DFT results

Within r2SCAN+rVV10, Rb3Ag3As2 (R-3m, #166) is found to have a magnetic moment per atom of 0.00 μB per atom. PbAs2O6 (P-31m, #162) was studied in r²SCAN, where its V/N equals 12.7 Å³ per atom. Within r2SCAN+rVV10, HgAl2Te4 (I-4, #82) is found to have a V/N of 32.1 Å³ per atom. Within PBEsol, Ca2MgPt2 (Immm, #71) is found to have a phonon contribution to the resistivity at room temperature along the best-conducting axis of 7.96 uOhm cm, a ratio of the resistivity along the least conductive direction to that along the most conductive of 1.53, a phonon contribution to the electrical resistivity at 77 K (Ziman formula) of 1.68 uOhm cm, a phonon-limited TCR at room temperature of 0.35 % per K, a Drude transport lifetime τtr at room temperature of 22.0 fs and a DFT-PBEsol intraband plasma frequency of 4.93 eV.